First-principles data

[PBEsol] Mn3Fe2Co (Cmm2, No. 35), (010) facet, film thickness 5.9 Å (remark: doubtful): ⟨d_NN⟩ = 2.361 Å, slab thickness between the outermost nuclei = 4.110 Å, shortest interatomic distance = 2.313 Å
[SevenNet-0 (machine-learned potential)] Mn2FeAl3 (P4/mmm, No. 123), (110) facet, film thickness 8.0 Å: surface energy = 1.71 J m-2